P63/mmc Ti2AlC(0001) on Amm2 BaTiO3(100) | r2SCAN+rVV10 with HSE06 band edges (remark: this method failed a lab check: a barrier's change between two metals on one substrate) | Ec − EF at the interface: 0.158 eV | EF − Ev at the interface: 3.36 eV
hexagonal Ru(10-11) deposited on cubic SrO(100) | r2SCAN+rVV10 with HSE06 band edges (remark: this method failed a lab check: a barrier's change between two metals on one substrate) | Ec − EF at the interface: 2.23 eV | EF − Ev at the interface: 2.54 eV
hexagonal LaCu2(0001) deposited on TiO2(101) (I4_1/amd) | r2SCAN+rVV10 with HSE06 band edges (remark: this method failed a lab check: a barrier's change between two metals on one substrate) | Ec − EF at the interface: 0.0355 eV | EF − Ev at the interface: 3.56 eV
Fe(100)–1L-WSSe (Se side down) interface | r2SCAN+rVV10 with HSE06 band edges (remark: this method failed a lab check: a barrier's change between two contacts, against spectra) | Ec − EF at the interface: 0.643 eV | EF − Ev at the interface: 1.29 eV
Fm-3m Au(111) on R-3c NdAlO3(0001), fit 4 | r2SCAN+rVV10 with HSE06 band edges (remark: this method failed a lab check: a barrier's change between two metals on one substrate; 4f levels left out) | Ec − EF at the interface: 2.15 eV | EF − Ev at the interface: 3.53 eV
body-centered cubic W(110) deposited on α-BaCu2Se2(001) | r2SCAN+rVV10 with HSE06 band edges (remark: this method failed a lab check: a barrier's change between two metals on one substrate) | Ec − EF at the interface: 0.895 eV | EF − Ev at the interface: 0.794 eV
cubic Ir(110) deposited on monoclinic As2Te3(100) | r2SCAN+rVV10 with HSE06 band edges (remark: this method failed a lab check: a barrier's change between two metals on one substrate) | Ec − EF at the interface: 0.297 eV | EF − Ev at the interface: 0.368 eV
body-centered cubic Ta(110) deposited on tetragonal BaTe3(100) | r2SCAN+rVV10 with HSE06 band edges (remark: this method failed a lab check: a barrier's change between two metals on one substrate) | Ec − EF at the interface: 1.07 eV | EF − Ev at the interface: 0.310 eV
film of Cu(111) on La2SiO5(100) | r2SCAN+rVV10 with HSE06 band edges | Ec − EF at the interface: 2.79 eV
orthorhombic Ag3Sn(001) deposited on orthorhombic SrCaGe(101) | r2SCAN+rVV10 with HSE06 band edges (remark: this method failed a lab check: a barrier's change between two metals on one substrate) | Ec − EF at the interface: 0.0953 eV | EF − Ev at the interface: 0.761 eV
rutile-type IrO2(110) deposited on GaSe(0001) (P6_3/mmc) | r2SCAN+rVV10 with HSE06 band edges (remark: this method failed a lab check: a barrier's change between two metals on one substrate) | Ec − EF at the interface: 1.91 eV | EF − Ev at the interface: -0.113 eV
P-3m1 SiTe2(01-11) on Pmc21 AlGaN2(100) [wurtzite (11-20)] | r2SCAN+rVV10 with HSE06 band edges (remark: this method failed a lab check: a barrier's change between two metals on one substrate) | Ec − EF at the interface: 1.98 eV | EF − Ev at the interface: 2.41 eV
film of Co(0001) on La2SiO5(−101) | r2SCAN+rVV10 with HSE06 band edges | Ec − EF at the interface: 2.63 eV
cubic Ir(100) deposited on tetragonal Sr3Ti2O7(001) | r2SCAN+rVV10 with HSE06 band edges (remark: this method failed a lab check: a barrier's change between two metals on one substrate) | Ec − EF at the interface: 0.462 eV | EF − Ev at the interface: 2.99 eV
cubic YSb(100) deposited on orthorhombic GeAsSe(001) | r2SCAN+rVV10 with HSE06 band edges (remark: this method failed a lab check: a barrier's change between two metals on one substrate) | Ec − EF at the interface: 0.411 eV | EF − Ev at the interface: 1.87 eV
cubic HoTe(100) deposited on orthorhombic Mg2SiO4(100) | r2SCAN+rVV10 with HSE06 band edges (remark: this method failed a lab check: a barrier's change between two metals on one substrate; 4f levels left out) | Ec − EF at the interface: 2.39 eV | EF − Ev at the interface: 4.39 eV
ZnS(001) covered by Mg | r2SCAN with HSE06 band edges (remark: this method failed a lab check: a barrier's change between two contacts on one III–V crystal; this method failed a lab check: a barrier's change between two nitrides or other such compounds on Si or Ge) | Ec − EF at the interface: 1.16 eV | EF − Ev at the interface: 2.20 eV [experimental value: Mg on ZnS: Schottky barrier for electrons 0.82 eV (298 K, vacuum-cleaved surface, photoresponse)]
InP(110) covered by Zn | r2SCAN with HSE06 band edges (remark: this method failed a lab check: a barrier's change between two contacts on one III–V crystal; this method failed a lab check: a barrier's change between two nitrides or other such compounds on Si or Ge) | Ec − EF at the interface: 0.331 eV | EF − Ev at the interface: 1.01 eV
body-centered cubic Nb(110) deposited on tetragonal TlSe(110) | r2SCAN+rVV10 with HSE06 band edges (remark: this method failed a lab check: a barrier's change between two metals on one substrate) | Ec − EF at the interface: 0.0347 eV | EF − Ev at the interface: 0.488 eV
film of Os(0001) on baddeleyite-type HfO2(−111) | r2SCAN+rVV10 with HSE06 band edges | Ec − EF at the interface: 2.18 eV
pyrochlore Bi2Ir2O7(110) deposited on cubic CdSe(110) | r2SCAN+rVV10 with HSE06 band edges (remark: this method failed a lab check: a barrier's change between two metals on one substrate) | Ec − EF at the interface: 0.378 eV | EF − Ev at the interface: 1.01 eV
Ir(001) on Ca-ended CaZrO3(010) (orthorhombic perovskite structure) | r2SCAN+rVV10 with HSE06 band edges | Ec − EF at the interface: 2.36 eV
In2AsP(001) covered by AuAl2 | r2SCAN with HSE06 band edges (remark: this method failed a lab check: a barrier's change between two contacts on one III–V crystal; this method failed a lab check: a barrier's change between two nitrides or other such compounds on Si or Ge) | Ec − EF at the interface: -0.331 eV | EF − Ev at the interface: 1.08 eV
film of Ag(111) on Ti-ended PbTiO3(100) | r2SCAN+rVV10 with HSE06 band edges | Ec − EF at the interface: 0.865 eV
hexagonal TaB2(10-11) deposited on cubic ZnTe(110) | r2SCAN+rVV10 with HSE06 band edges (remark: this method failed a lab check: a barrier's change between two metals on one substrate) | Ec − EF at the interface: 1.17 eV | EF − Ev at the interface: 0.862 eV
Fm-3m Ag(111) on P63/mmc K3P(0001) | r2SCAN+rVV10 with HSE06 band edges (remark: this method failed a lab check: a barrier's change between two metals on one substrate) | Ec − EF at the interface: -0.150 eV | EF − Ev at the interface: 1.02 eV
Im-3m Nb(110) on Fm-3m ZrO2(111) | r2SCAN+rVV10 with HSE06 band edges (remark: this method failed a lab check: a barrier's change between two metals on one substrate) | Ec − EF at the interface: 1.20 eV | EF − Ev at the interface: 3.79 eV
hexagonal Ta2AlC(0001) deposited on cubic ZnS(110) | r2SCAN+rVV10 with HSE06 band edges (remark: this method failed a lab check: a barrier's change between two metals on one substrate) | Ec − EF at the interface: 0.514 eV | EF − Ev at the interface: 2.89 eV
As(01-12)–1L-phosphorene interface | r2SCAN+rVV10 with HSE06 band edges (remark: this method failed a lab check: a barrier's change between two contacts, against spectra) | Ec − EF at the interface: 0.600 eV | EF − Ev at the interface: 0.917 eV
TiN(001) on KBr(110) (rock salt structure) | r2SCAN+rVV10 with HSE06 band edges | Ec − EF at the interface: 1.36 eV
film of Cu(001) on tetragonal zirconia-type HfO2(101) | r2SCAN+rVV10 with HSE06 band edges | Ec − EF at the interface: 2.19 eV
monolayer ZrSe2 on Bi(0001) | r2SCAN+rVV10 with HSE06 band edges (remark: this method failed a lab check: a barrier's change between two contacts, against spectra) | Ec − EF at the interface: 0.201 eV | EF − Ev at the interface: 0.842 eV